First-principles data

Crystal, System, Method, Remark, Result
bare W(110), "reaction Mo(NtBu)2(NMe2)2 → Mo(NtBu)2(NMe2)* + NMe2* (Mo(NtBu)2(NMe2)2 = bis(tert-butylimido)bis(dimethylamido)molybdenum) at a full inhibitor layer of butanethiol (bound by BuSH → C4H9* + S* + ½ H2; 2.7 per nm²), less one molecule per cell,, 1.48 nm² cell", rev-vdW-DF2//r2SCAN+rVV10, not checked against measurements, "apparent activation energy relative to the separated reactants -0.24 eV; surface reaction barrier starting from the adsorbed state 0.67 eV; shift of the transition-state energy by the inhibitor, inhibited less uninhibited surface, each at its best site 4.51 eV; reaction energy to the adsorbed products, relative to the separated reactants -0.40 eV"
SrTiO3 perovskite, Cc phase under +1% (111) epitaxial strain, HSE06 on r2SCAN+rVV10 geometries, not checked against measurements, calculated VBM–CBM gap 3.54 eV
wurtzite gallium mononitride, "Ga vacancy paired with O on the N site, charge state -1, total spin 1/2, approximate point group C1", r2SCAN on HSE06 geometries, -, integrated spin density summed over all Ga sites -0.02 electrons; integrated spin density summed over all N sites 1.02 electrons; integrated spin density summed over all O sites 0.00 electrons
clean Ru(0001), "reaction [C6H17N2Si]* + TiCl4 → Cl* + [C6H17N2Si]TiCl3* at a full inhibitor layer of bis(dimethylamino)dimethylsilane (bound by SiMe2(NMe2)2 → SiC6H17N2* + ½ H2; 1.9 per nm²), supercell area of 1.57 nm²", rev-vdW-DF2//r2SCAN+rVV10, "not checked against measurements; from a constrained structure, not a true saddle; the adsorbed precursor is ionized, so this holds only at about one per cell", surface reaction barrier starting from the adsorbed state 0.48 eV